Q: What does transition-state theory on optB88-vdW//r2SCAN+rVV10 give for the reaction O-H* + CoCp(CO)2 → O-Co(CO)2* + CpH (CoCp(CO)2 = dicarbonyl(cyclopentadienyl)cobalt) on amorphous SiO2 surface bearing 4.1 OH groups per nm² (1.45 nm² cell, gas at 10 Pa) (remark: not checked against measurements; one patch of a glass that a learned potential made; other bonds change too; the slab has a lower form)?
A: The Arrhenius activation energy for desorption of the gaseous product at 250 °C is 0.61 eV and the log10 of the first-order rate constant for desorption of the gaseous product in s⁻¹ at 250 °C is 10.3.

Task: estimate the transition-state theory on optB88-vdW//r2SCAN+rVV10 result for the reaction N-H* + MoCl5 → N-MoCl4* + HCl at a full inhibitor layer of acetic acid (bound by AcOH + NH2* → C2H3O2* + NH3; 4.3 per nm²) on a-Si3N4 surface bearing 4.3 NH2 groups and 4.3 NH groups per nm² (1.16 nm² cell, gas at 10 Pa) (remark: not checked against measurements; its edge-sharing tetrahedra may be unusually reactive; one patch of a glass that a learned potential made; the by-product is still bonded; the slab has a lower form; with estimated vibrations).
Answer: Arrhenius activation energy for desorption of the gaseous product at 400 °C 0.40 eV and log10 of the first-order rate constant for desorption of the gaseous product in s⁻¹ at 400 °C 13.0

Q: What does transition-state theory on optB88-vdW//r2SCAN+rVV10 give for the reaction MoO2Cl* + H2 → MoHO2* + HCl on amorphous WO3 with 4.1 OH per nm² (a model of tungsten's native oxide), carrying the product of O-H* + MoO2Cl2 → O-MoO2Cl* + HCl (1.46 nm² cell, gas at 10 Pa) (remark: not checked against measurements; one patch of a glass that a learned potential made; the precursor's own reaction is doubtful)?
A: The Arrhenius activation energy for desorption of the gaseous product at 250 °C is 0.23 eV and the log10 of the first-order rate constant for desorption of the gaseous product in s⁻¹ at 250 °C is 12.2.

Task: estimate the transition-state theory on ωB97M-V//r2SCAN+rVV10 result for the reaction O-H* + WF6 → O-WF5* + HF on amorphous Al2O3 surface bearing 7.2 OH groups per nm² (1.11 nm² cell, gas at 10 Pa) (remark: not checked against measurements; one patch of a glass that a learned potential made; other bonds change too; the slab has a lower form).
Answer: Arrhenius activation energy for desorption of the gaseous product at 250 °C 0.61 eV and log10 of the first-order rate constant for desorption of the gaseous product in s⁻¹ at 250 °C 9.9